Calculated properties

1. zircon-type hafnium(IV) silicate, Gd_Si center: hybrid DFT (HSE06) nearest-neighbour Gd–O distance, charge state 0 2.04 angstrom, distance of the Gd atom from the lattice site, charge 0 0.61 angstrom, nearest-neighbour Gd–O distance, charge state -1 2.05 angstrom, distance of the Gd atom from the lattice site, charge -1 0.53 angstrom